Computed values

Formula & Case & Functional & Remark & Result \\
\hline
oxygen adatom layer on (110)-oriented tetragonal-phase MoSi$_2$ with Mo/Si surface termination & supercell area of 1.25 nm² & harmonic free energies on optB88-vdW//rev-vdW-DF2 & not checked against measurements; rough, and ignores reactions; a lower bound, as no denser layer was counted & equilibrium surface coverage at 200 °C under 10 Pa of O$_2$ 16.8 per nm²; equilibrium surface coverage at 300 °C under 10 Pa of O$_2$ 16.8 per nm²; equilibrium surface coverage at 400 °C under 10 Pa of O$_2$ 16.8 per nm² \\
Si-terminated HfSi(210) (lattice parameters b < c < a) covered with atomic bromine & supercell area of 1.07 nm² & harmonic free energies on optB88-vdW//rev-vdW-DF2 & not checked against measurements; rough, and ignores reactions & equilibrium surface coverage at 200 °C under 10 Pa of Br$_2$ 8.4 per nm²; equilibrium surface coverage at 300 °C under 10 Pa of Br$_2$ 7.5 per nm²; equilibrium surface coverage at 400 °C under 10 Pa of Br$_2$ 7.5 per nm² \\